ωB97M-V with measured sublimation enthalpies predicts that the reaction Cu(hfac)2(g) + 16 O3(g) + 5 H2(g) → Cu(s) + 10 CO2(g) + 16 O2(g) + 12 HF(g) (hfac: hexafluoroacetylacetonate) (remark: this method missed its lab check) has a ΔH<sub>rxn</sub>(298 K) of -70.87 eV.

ωB97M-V with measured sublimation enthalpies predicts that the reaction Ru(CH2CHCHCH2)(CO)3(g) + 3/8 (CH3)3CNH2(g) → Ru(s) + 11/8 CH2CHCHCH2(g) + 3/8 CH3CCH(g) + 3/2 CO2(g) + 3/8 HCN(g) (remark: this method missed its lab check) has a ΔH<sub>rxn</sub>(298 K) of 0.84 eV.

ωB97M(2) with measured sublimation enthalpies predicts that the reaction Mo(PhEt)2(g) + 8 HCOOH(g) → Mo(s) + PhEt(g) + 16 CO(g) + 13 H2(g) (PhEt: ethylbenzene) (remark: the same calculation in ωB97M-V missed its lab check) has a ΔH<sub>rxn</sub>(298 K) of 11.92 eV.

CCSD(T) with measured sublimation enthalpies and rev-vdW-DF2's formation energy of the solid predicts that the heterogeneous reaction TiI4(gas) + 6 SiH3Cl(gas) → TiSi2(solid) + SiI4(gas) + 3 SiH2Cl2(gas) + 6 H2(gas) has a ΔH<sub>rxn</sub>(298 K) of -1.02 eV.